With DFT-LDA, we obtain for Co7Mo3Ti3 in R3m an electronic density of states near the Fermi level (within about 0.4 eV) of 1.168 states/eV per atom.

With DFT (PBEsol), we obtain for InGa6N7 in R-3m (at 6 GPa) a length of lattice vector a of 3.003 Å, a c of 51.66 Å, a theoretical density of 7.792 g/cm^3, an average nearest-neighbor distance of 2.114 Å and a Ga-site bond length averaged over the 6 nearest neighbours of 2.107 Å.